Calculated properties

When C18H18Br2N2O2 (space group P-1) is calculated with HSE06+D3(BJ), the softest optical mode frequency at q = 0 (negative if unstable) is 33.38 cm^-1.
When Ca2CN2H2 (space group P-3m1) is calculated with rev-vdW-DF2, the softest optical mode frequency at q = 0 (negative if unstable) is 93.56 cm^-1.
We ran PET-OMAD-S (machine-learned potential) on PbSi5CGe5 (space group P3m1) (remark: doubtful: it relaxed to a cell whose proportions differ from the given one's by over 8%) and found that its softest optical mode frequency at q = 0 (negative if unstable) is 15.04 cm^-1.
We ran PET-OMat-S (machine-learned potential) on CrO3W (space group R-3c) and found that its softest optical mode frequency at q = 0 (negative if unstable) is -202.8 cm^-1.